Simulation summary

Crystal & Space group & System & Functional & Remark & Result \\
\hline
Br4LiMn & I-4 & - & r²SCAN & - & Hill shear modulus 3.39 GPa; Young's modulus (Voigt–Reuss–Hill average) 8.57 GPa; Γ-point frequency of the computational cell's topmost phonon branch 339.2 cm^-1; maximum site-projected spin moment 3.799 μ_B; Poisson's ratio (Hill) 0.265; polycrystalline longitudinal sound velocity 1.768 km/s \\
Al3Cl4O4V & Fmm2 & - & BEEF-vdW & doubtful & m_e* 8.38 m0 \\
Br3Ca3P & Pm-3m & - & r²SCAN & - & E_form -2.11 eV atom⁻¹ \\
OPYZn & R-3m & - & r²SCAN0 & - & average volume per atom 16.3 Å3/atom \\
Mg2Sn2P3As & C2 & - & HISS & - & calculated band-gap energy 2.39 eV \\
CdKNaS4Sn & I-4 & - & GGA-PBEsol & - & directionally averaged hole effective mass (harmonic mean) 0.836 m0; Hill shear modulus 9.95 GPa; Young's modulus (Voigt–Reuss–Hill average) 26.51 GPa; C11 64.53 GPa; C12 27.02 GPa; C13 20.88 GPa \\
BaCaFeO5Sr & Imm2 & at 2 GPa & MVS & doubtful & magnetic moment per atom 0.44 μB per atom \\
Al3CoRh2Ti3 & P-62m & - & MACE-MPA-0 (machine-learned potential) & - & C44 74.10 GPa; Poisson's ratio (Hill) 0.329; polycrystalline longitudinal sound velocity 6.297 km/s; transverse sound velocity v_t of the polycrystalline aggregate 3.182 km/s; θ_D^el 432.8 K \\
Al3MoRu4 & P4/mmm & - & PET-OMat-S (machine-learned potential) & - & softest optical mode frequency at q = 0 (negative if unstable) 141.2 cm^-1 \\
BrF4I3Pb4 & I4mm & - & vdW-DF3-opt1 & - & average volume per atom 25.0 Å3/atom \\
AgCuGa3La & P-6m2 & - & DFT-LDA & - & near-Fermi-level density of states (DOS, window half-width ≈ 0.2 eV) 0.323 states/eV per atom \\
D03 AlCu3 & - & +2% biaxial strain in the (111) plane, other dimensions held & DFT-LDA & without LO-TO splitting & highest Γ-point phonon frequency 325 cm^-1 \\
NaRhS2 & R-3m & - & HSE & - & E_form -0.96 eV atom⁻¹ \\
CGe3Sn4 & P3m1 & - & r²SCAN & - & crystal density 5.756 g/cm^3; mean distance to the closest neighbouring atom 2.452 angstrom; a-axis lattice constant 4.110 angstrom; cell length c 13.90 angstrom; mean first-shell distance at the Sn site 2.572 angstrom \\
V5Mo & P-3m1 & +1.2% biaxial strain in the (0001) plane & HISS & doubtful: it relaxed to a cell whose proportions differ from the given one's by over 8%; without LO-TO splitting & highest Γ-point phonon frequency 314 cm^-1 \\
RbScF2BrCl & I4/mmm & - & GGA-PBEsol & - & static dielectric constant κ 8.0 \\